DFT results

Mo replacing Ta (Mo_{Ta}) (7-fold site) in TaNbO5 (No. 25) (1 in 4) was studied in PBE (remark: doubtful), where its total magnetization of the cell equals 0.913 μB and its maximum site-projected spin moment equals 0.560 μB.
Within LDA, a neutral vacant N site (Va_{N}) (site 1 of 2) in β-NaFeO2-type magnesium silicon nitride (32-atom cell) is found to have a total magnetization of the cell of 1 μB and a maximum site-projected spin moment of 0.271 μB.
a (1 1 0)-oriented half-Heusler ScPdSb surface (8.9 Å film) was studied in HSE06, where its electron affinity χ equals 3.46 eV.
a (1 0 0)-oriented PdNiGe2 surface (No. 31) (5.3 Å film) was studied in PBE, where its surface energy γ equals 1.10 J/m2.
Within vdW-DF-C09, a neutral vacant Sb site (Va_{Sb}) (site 2 of 3) in BiSb3SeTe5 (No. 8) (30-atom cell, from the pure elements) (remark: doubtful: it includes the strain energy of another functional's geometry) is found to have a formation enthalpy of 1.85 eV.
Within HSE06@PBE, a sheet of ordered WS1.5Se0.5 (No. 6) (2 layers) is found to have a theoretical VBM–CBM gap of 1.77 eV.
Within SevenNet-0 (machine-learned potential), Li3Ga2AlS6 (No. 12) is found to have a bulk elastic modulus of 52 GPa.
Within PET-OMAD-S (machine-learned potential), a neutral vacant C site (Va_{C}) (3-fold site) in TaSi3C2Ge2 (No. 6) (32-atom cell, from the pure elements) is found to have a formation enthalpy of 1.63 eV.
GaAl2PAs2 (No. 156) was studied in HSE06, where its theoretical largest Eg near the Fermi energy equals 1.963 eV and its theoretical E_LUMO − E_HOMO equals 1.963 eV.
Within BLYP, the (11-20) surface of TiS (P-6m2) (9.8 Å film) is found to have a theoretical VBM–CBM gap of 0.00 eV.
HfTiCo3GeSi3 (No. 6) was studied in PBE, where its heat of formation equals -0.46 eV atom⁻¹.
Within SevenNet-0+D3(BJ) (machine-learned potential), the (0 1 0) face of alumotantite (aluminium tantalate) (16.9 Å film) is found to have a surface energy γ of 1.54 J/m2.
SnGe2SiO8 (P-1) was studied in PBE (remark: doubtful: it includes the strain energy of another functional's geometry), where its alloy formation enthalpy from the C2/m parent compounds Ge3SiO8 and Sn3SiO8 equals 25.64 meV per atom.
6R-PbI2 (R-3m) was studied in r2SCAN+rVV10, where its hole effective mass mh* harmonically averaged over directions equals 0.996 m_0.
Within PBE, ordered Si0.5Ge0.5 (No. 186) is found to have a ρ of 3.815 g/cm³, a mean nearest-neighbour distance of 2.420 Å, a lattice constant a of 3.951 Å, a lattice constant c of 12.97 Å and an average distance from Ge to its 4 nearest neighbors of 2.424 Å.
Within r2SCAN+D3(BJ), a neutral P vacancy (site 2 of 2) in Ga4P3As (Amm2) (32-atom cell) (remark: doubtful: the moment doesn't fit the electron count, so bands are partly filled on this k-mesh) is found to have a total magnetization of the cell of 0.889 μB and a maximum site-projected spin moment of 0.075 μB.
A neutral vacant Al site (Va_{Al}) in ordered In0.5Al0.5P0.5As0.5 (No. 160) (under -1.5% of biaxial strain in the (0001) plane (on the ordered crystal's own axes), 28-atom cell, from the pure elements) was studied in vdW-DF-cx (remark: doubtful: it includes the strain energy of another functional's geometry), where its formation enthalpy equals 2.15 eV.
Within PBE+D3(BJ), Ge3C (P3m1) is found to have a density of electronic states g(E) within roughly 0.4 eV on either side of the Fermi level of 0.146 states/eV per atom.
Within PET-OMAD-S (machine-learned potential), a neutral Si-on-Pt antisite (Si_{Pt}) (next to 2 Ge, 4 Pt and 4 Si) in ordered PtGe0.5Si0.5 (No. 26) (32-atom cell, from the pure elements) is found to have a formation enthalpy of 2.27 eV.
Within PBE, Te replacing Cl (Te_{Cl}) in matlockite-type BaFCl (1 in 8) (remark: doubtful) is found to have a maximum site-projected spin moment of 0.610 μB.
ordered Zr0.5Ti0.5Si2 (No. 38) was studied in MACE-MPA-0 (machine-learned potential), where its V/N equals 15.5 Å3/atom.
a (1 1 0)-oriented rock salt lithium iodide surface (10.5 Å film) was studied in PBEsol, where its IP equals 5.68 eV. Experiment gives LiI (Fm-3m) an ionisation energy of 7.3 eV (photoemission threshold).
Within r2SCAN, a (0 1 0)-oriented TiWGa6 surface (No. 12) (3.8 Å film) (remark: doubtful: it includes the strain energy of another functional's geometry) is found to have a surface energy γ of 1.49 J/m2.
LiBeAs (No. 129) was studied in PBE, where its theoretical VBM–CBM gap equals 1.00 eV.